Compound; Space group; Theory; Remark; Heat of formation [eV/atom]
KDyTe2; R-3m; BEEF-vdW; doubtful: it includes the strain energy of another functional's geometry; -1.35
Nb2GaC MAX phase; P63/mmc; PBEsol; -; -0.62
Al6CuCa; P4/mmm; MACE-MPA-0 (machine-learned potential); -; -0.20
ScAg2Ge; P4/mmm; LDA; -; -0.33
TaLaCa2O6; P2_1/c; r2SCAN+D3(BJ)-ATM; doubtful: it includes the strain energy of another functional's geometry; -3.42
CuNiCaSi2; I-4m2; PET-OMat-S (machine-learned potential); -; -0.51
ZnSb2; I4_122; PET-OMat-S (machine-learned potential); -; 0.04
SnPb4Te5; R-3m; HSE06; -; -0.43
SrK2SiO4; I-42m; HSE06; -; -2.40
Tl2ZnMgF6; Fm-3m; PET-MAD-S 1.6 (machine-learned potential); -; -2.74
Al2CaSiGeO8; P3; SevenNet-l3i5 (machine-learned potential); -; -2.72
InGaSb2; C222; MS2; doubtful: it includes the strain energy of another functional's geometry; -0.01
Cd3ZnS4; I-42m; MS1; -; -0.67
CuCsTe; P-6m2; r²SCAN; -; -0.70
Cu3AsSe3S; R3m; PBEsol; -; -0.15
NiPtGeSi; Pmc2_1; r²SCAN; -; -0.44
SnHfSr2O6; C2/m; r²SCAN; -; -3.08
TiRh4Al3; I4/mmm; rVV10; -; -1.00
Sr3SbBr3; Pm-3m; HSE06; doubtful: it includes the strain energy of another functional's geometry; -1.98
Ir3Ru; Cmmm; LDA; doubtful: it includes the strain energy of another functional's geometry; -0.01
HfZr2TiO8; P-42m; r²SCAN; -; -3.63
Hf4BN3; Pm-3m; HSE06; doubtful: it includes the strain energy of another functional's geometry; -1.67
InPd7; I4/mmm; MS-B86bl; -; -0.23
Sb3GaSe3STe2; Cm; PET-OMAD-S+D3(BJ) (machine-learned potential); -; -0.25
V2TaHfC4; Cmmm; MS0; -; -0.47
SnNbS2Se2; P-3m1; r²SCAN; doubtful: it includes the strain energy of another functional's geometry; -0.72
Mo6W3Nb; Amm2; PBEsol; doubtful: it relaxed to a cell whose proportions differ from the given one's by over 8%; -0.05
Lu3As2Bi; P-3m1; rev-vdW-DF2; -; -1.18
Al4GaP2As3; Imm2; PET-MAD-S 1.6 (machine-learned potential); -; -0.62
BiSb3Te6; Cm; MACE-MPA-0+D3(BJ) (machine-learned potential); -; -0.16
Cu2AgBr4; I-4; LDA; doubtful: it includes the strain energy of another functional's geometry; -0.50
K3HF2; Immm; r2SCAN+D3(BJ)-ATM; -; -2.08